Computed values

The band of the rock of CH3 bonded to N (the 2nd highest in wavenumber of 3 such; 3 modes per cell) at the reacting site before the step O-H* + O-Hf(C5H5)(NMe2)2* → (O)2Hf(C5H5)(NMe2)* + HNMe2 (earlier: HfCp(NMe2)3 binds at O-H and loses NMe2 as HNMe2) on amorphous SiO2 with 4.1 OH per nm² (1.5 nm² cell) was studied in rev-vdW-DF2 (remark: such values missed their lab check in r2SCAN+rVV10; one small patch, and a learned potential made the glass), where its mean harmonic wavenumber weighted by IR intensity equals 1132 cm-1. Within rev-vdW-DF2, the band of the antisymmetric C-H stretch of CH3 bonded to Si (6 modes per cell) at the reacting site after the step N-H* + SiMe3(NMe2) → N-SiMe3* + HNMe2 on 2×1-reconstructed (100) face of silicon with each row consisting of identically oriented NH2–Si–Si–H dimers (1.2 nm² cell) (remark: the product may have lower forms) is found to have a mean harmonic wavenumber weighted by IR intensity of 3004 cm-1.